Simulation summary

Calculations on a regular Si-N bond near the interface of nitrided SiO2 on 4H-SiC(11-20) (0.8 Å into the 4H-SiC from interface 1, total charge 0, reaction: among the atoms of Si-N + H2O, a step that breaks Si-O and O-H and forms Si-O, Si-O and N-H) with r2SCAN+rVV10 (remark: one path at one site in one model; not checked against measurements) yield a ΔE_IS vs. neutral site + H2O(g) of -0.23 eV and a final-state energy relative to the isolated neutral site and gas-phase H2O of 0.35 eV.